Computed values

Within r2SCAN+rVV10 with HSE06 band edges, MgSe(100)/Gd₃BiO₃(100) (remark: 4f levels left out) is found to have a VBM of MgSe relative to Gd₃BiO₃ of -2.83 eV and a CBM of MgSe relative to Gd₃BiO₃ of -0.916 eV. Within r2SCAN+rVV10, NiAl(110) on top of MgMoN₂(101̄2) (remark: this method failed a lab check: work of separation) is found to have a work of separation W_sep of 2.85 J/m². Within an optimally tuned hybrid with spin-orbit coupling, monoclinic CsSO₂F (space group No. 11) is found to have a calculated energy gap of 8.61 eV. a vertical HfSSe/PtS₂ heterostructure of monolayers was studied in HSE06 with r2SCAN's spin-orbit shift, where its calculated E_g(PtS₂) equals 2.62 eV and its calculated E_g(HfSSe) equals 1.41 eV. Ba₃P₂O₈(0001) on top of CdTe(100), lattice match 3 was studied in r2SCAN+rVV10, where its work of separation W_sep equals 0.374 J/m², its minimum distance across the interface d_min equals 2.26 angstrom and its interface dipole barrier equals -1.76 eV. Within r2SCAN+rVV10, Sr₂ZnN₂(110) on top of Ge(111), lattice match 3 is found to have a work of separation W_sep of 1.49 J/m², a minimum distance across the interface d_min of 1.95 angstrom and an interface dipole barrier of -2.21 eV. Within r2SCAN+rVV10 with HSE06 band edges, Sr₃BiN(110) with a Rh(110) overlayer (remark: this method failed a lab check: a barrier's change between two metals on one substrate) is found to have an n-type SBH of 0.359 eV. trigonal La₂O₃(0001) with a Ti(0001) overlayer was studied in r2SCAN+rVV10 with HSE06 band edges (remark: this method failed a lab check: a barrier's change between two metals on one substrate), where its n-type SBH equals 0.901 eV and its p-type SBH equals 4.37 eV. a vertical W₀.₅Mo₀.₅Se₂/HfS₂ heterostructure of monolayers was studied in r2SCAN+rVV10 with HSE06 band edges, where its CBM of W0.5Mo0.5Se2 relative to HfS2 equals 1.17 eV. monoclinic ordered BeSnSb₀.₅P₁.₅ (space group No. 5) was studied in HSE06 hybrid DFT, where its HSE06 Fermi surface complexity factor for electrons equals 2.4, its HSE06 electron effective mass along the lightest direction equals 0.27 mₑ, its HSE06 electron effective mass along the heaviest direction equals 2.83 mₑ, its smallest HSE06 direct gap between the first and second conduction bands near the band edge equals 0.12 eV, its assured HSE06 conduction-band complexity factor equals 2.4 and its assured HSE06 electron DOS effective mass equals 0.74 mₑ. NiSb₂(010) on top of HfS₂(0001) was studied in r2SCAN+rVV10 (remark: this method failed a lab check: work of separation), where its work of separation W_sep equals 0.300 J/m². Within r2SCAN+rVV10 with HSE06 band edges, SiO₂(101) [P4₁2₁2] with a Pd₂B(101) overlayer (remark: this method failed a lab check: a barrier's change between two metals on one substrate) is found to have an n-type SBH of 3.46 eV and a p-type SBH of 4.10 eV. tetragonal LaYN₂ (space group No. 123) was studied in r2SCAN meta-GGA, where its average volume per atom equals 16.8 A^3/atom. Within r2SCAN+rVV10, I41/amd YSi2(001) on Fm-3m Ir2P(100), fit 2 is found to have a work of separation W_sep of 5.26 J/m², a minimum distance across the interface d_min of 2.25 angstrom and a work function of YSi₂ minus that of Ir₂P of -0.580 eV. Within r2SCAN+rVV10 with HSE06 band edges, P42/mnm MnF2(110) on P-4m2 InGaSb2(100) [zincblende (110)] is found to have a VBM of MnF₂ relative to InGaSb₂ of -2.47 eV and a CBM of MnF₂ relative to InGaSb₂ of 2.23 eV. Within HSE06 with spin–orbit coupling, the junction between Ge₀.₉₆₈₇₅Si₀.₀₃₁₂₅ and ZnTe₀.₀₆₂₅Se₀.₉₃₇₅ on GaAs(110) is found to have a VBM of Ge0.96875Si0.03125 relative to ZnTe0.0625Se0.9375 of 1.40 eV, a calculated E_g(Ge0.96875Si0.03125) of 0.720 eV and a calculated E_g(ZnTe0.0625Se0.9375) of 2.19 eV. the Tc/a-ZrO₂ interface was studied in r2SCAN meta-GGA (remark: a learned potential made the glass), where its work function Φ of the detached electrode equals 4.25 eV and its work of adhesion W_ad for rigid separation equals 2.84 J/m². C2/m Al2O3(100) on P63/mmc YCuO2(11-20) was studied in r2SCAN+rVV10, where its work of separation W_sep equals 1.10 J/m², its minimum distance across the interface d_min equals 1.91 angstrom and its interface dipole barrier equals 0.966 eV. LiBr(110) on top of Ag₂GeO₃(001) was studied in r2SCAN+rVV10, where its work of separation W_sep equals 1.12 J/m², its minimum distance across the interface d_min equals 1.82 angstrom and its interface dipole barrier equals -0.812 eV. Within r2SCAN+rVV10 with HSE06 band edges, Xe(110)/Ca₂SiO₄(100) is found to have a VBM of Xe relative to Ca₂SiO₄ of -2.49 eV and a CBM of Xe relative to Ca₂SiO₄ of -1.45 eV. Pnma NiSi(111) on Pnma SnSe(100) was studied in r2SCAN+rVV10 with HSE06 band edges (remark: this method failed a lab check: a barrier's change between two metals on one substrate), where its n-type SBH equals 0.228 eV and its p-type SBH equals 0.755 eV. P63/mcm Zr5Al3C(10-10) on Cmc21 SrBi2Ta2O9(100), fit 2 was studied in r2SCAN+rVV10, where its minimum distance across the interface d_min equals 1.76 angstrom and its interface dipole barrier equals -1.20 eV. the junction between GaSb and In₀.₁₂₅Al₀.₈₇₅As₀.₅₆₂₅Sb₀.₄₃₇₅ on GaSb(001) was studied in HSE06 with spin–orbit coupling, where its CBM of In₀.₁₂₅Al₀.₈₇₅As₀.₅₆₂₅Sb₀.₄₃₇₅ relative to GaSb equals 0.160 eV, its VBM of GaSb relative to In₀.₁₂₅Al₀.₈₇₅As₀.₅₆₂₅Sb₀.₄₃₇₅ equals 0.577 eV, its calculated E_g(GaSb) equals 0.589 eV and its calculated E_g(In₀.₁₂₅Al₀.₈₇₅As₀.₅₆₂₅Sb₀.₄₃₇₅) equals 1.33 eV. tetragonal Fe₅Ni₄ (space group No. 139) was studied in r2SCAN meta-GGA, where its bulk modulus K equals 192 GPa. Within r2SCAN+rVV10 with HSE06 band edges, MgGeO₃(110) with a ZrSi(001) overlayer (remark: this method failed a lab check: a barrier's change between two metals on one substrate) is found to have an n-type SBH of 0.249 eV and a p-type SBH of 4.34 eV. InGaSb₂(100) [zincblende (110)]/Cu₂GeSe₃(010) was studied in r2SCAN+rVV10 with HSE06 band edges, where its VBM of InGaSb₂ relative to Cu₂GeSe₃ equals 0.101 eV and its CBM of InGaSb₂ relative to Cu₂GeSe₃ equals -0.270 eV. Within r2SCAN meta-GGA, the (211) face of cubic La₂Zr₂O₇ (space group No. 227) is found to have a γ_surf of 1.71 J/m². Within r2SCAN+rVV10, AgBr(110) on top of BAs(110) is found to have a work of separation W_sep of 0.914 J/m², a minimum distance across the interface d_min of 2.07 angstrom and an interface dipole barrier of -0.0673 eV. Within r2SCAN+rVV10, TiN(100) on top of VB(010) is found to have a work of separation W_sep of 6.02 J/m², a minimum distance across the interface d_min of 1.96 angstrom and a work function of TiN minus that of VB of -1.14 eV. rhombohedral MoS₂(0001) with a TiC(100) overlayer was studied in r2SCAN+rVV10 with HSE06 band edges (remark: this method failed a lab check: a barrier's change between two metals on one substrate), where its n-type SBH equals 0.407 eV and its p-type SBH equals 1.00 eV. RbDyO₂(0001) with a FeAl₃Si₂(001) overlayer was studied in r2SCAN+rVV10 with HSE06 band edges (remark: this method failed a lab check: a barrier's change between two metals on one substrate; 4f levels left out), where its n-type SBH equals 4.32 eV and its p-type SBH equals 0.715 eV. Within r2SCAN meta-GGA, tetragonal Zr₃GeO₈ (space group No. 121) is found to have a rigidity modulus of 64 GPa and a Young's modulus E of 175 GPa.